Computed values

At the transition-state theory on HSE06-D3(BJ)//r²SCAN+rVV10 level, the reaction Ru(tmm)(CO)3 → Ru(tmm)(CO)2* + CO (Ru(tmm)(CO)3 = tricarbonyl(trimethylenemethane)ruthenium) at a full inhibitor layer of methanesulfonic acid (bound by MeSO3H + OH* → CH3SO3* + H2O; 3.4 per nm²), less one molecule per cell, on a-SiO$_2$ with a surface OH coverage of 4.1 per nm² (lateral cell area 1.45 nm², under 10 Pa of gas) (remark: not checked against measurements; one patch of a glass that a learned potential made; the slab has a lower form; with estimated vibrations) shows an Arrhenius activation energy for reaction from the adsorbed state (250 °C) of 1.88 eV, a common logarithm of the forward reaction rate coefficient (per second, from the adsorbed state) at 250 °C of -6.2 and a log10 of the reactive uptake coefficient at 250 °C of -16.4.